DFT results

| Compound | Space group | Functional | Volume [Å³ per atom] |
|---|---|---|---|
| Ga$_{2}$AlAs$_{3}$ | I$\bar{4}$m2 | r²SCAN | 22.8 |